DFT results

Ca3Ir in Pnma | r2SCAN | width of hyperbolic range 0.00 eV | mean interband ε2 from 800 to 2500 nm 27
CaGaBi2 in P4/nmm, #129 | r²SCAN+rVV10 | width of hyperbolic range 0.29 eV | mean interband ε2 from 800 to 2500 nm 21